1. CdCs₂F₆Hg (space group Fm-3m): PBE+D3 (remark: doubtful) hole mass (harmonic mean over directions) 0.937 m_e
2. C₄Ca₃CdO₁₂ (space group P-1): mBJ (remark: doubtful) hole mass (harmonic mean over directions) 5.958 m_e
3. Cl₆Cs₂Sn (space group I4/mmm): PBE+D3(BJ) (remark: doubtful) hole mass (harmonic mean over directions) 1.710 m_e
4. Hf₃N₆OS₂Zr₃ (space group Cm): DFT-r2SCAN hole mass (harmonic mean over directions) 0.631 m_e, energy of mixing from HfZrN2O and HfZrN2S in the Cm structure 53.14 meV/atom
5. YScGaAlN4 (space group P2/m): LAK hole mass (harmonic mean over directions) 0.358 m_e
6. AlGa₄P₅ (space group R3m): DFT-r2SCAN hole mass (harmonic mean over directions) 0.254 m_e
7. N₂OSiTi (space group Cm): DFT (LDA) hole mass (harmonic mean over directions) 1.341 m_e
8. GeHfO₈SiSn (space group I-4m2): DFT-PBEsol hole mass (harmonic mean over directions) 2.230 m_e, shear modulus (Hill average) 89.65 GPa, Young's modulus (Hill average) 235.6 GPa, elastic constant C11 380.4 GPa, elastic constant C12 75.19 GPa, elastic constant C13 143.5 GPa
9. Al₃Ga₂N₆Sc (space group Cm): DFT-PBE hole mass (harmonic mean over directions) 3.042 m_e
10. BaN₄Si₂Sr (space group Cmc2₁): DFT-PBEsol hole mass (harmonic mean over directions) 0.798 m_e, energy of mixing from BaSiN2 and SrSiN2 in the Cmce structure 13.45 meV/atom
11. ScInAlN3 (space group P21/m): DFT-PBE hole mass (harmonic mean over directions) 0.665 m_e
12. SSb₄Se₃Te₂ (space group Cm): r²SCAN+rVV10 hole mass (harmonic mean over directions) 0.546 m_e
13. Ge₄Mg₃O₁₂Zn (space group C2): DFT-PBE hole mass (harmonic mean over directions) 2.056 m_e, energy of mixing from MgGeO3 and ZnGeO3 in the C2/c structure 2.795 meV/atom
14. CdMg₄O₆Zn (space group C2/m): DFT-PBE (remark: doubtful) hole mass (harmonic mean over directions) 1.430 m_e
15. Se₂SnZn (space group R3m): r²SCAN+D3(BJ) hole mass (harmonic mean over directions) 0.379 m_e
16. P-AuBr, 2D slab, 3-layer slab: DFT (LDA) (remark: doubtful) hole mass (harmonic mean over directions) 0.678 m_e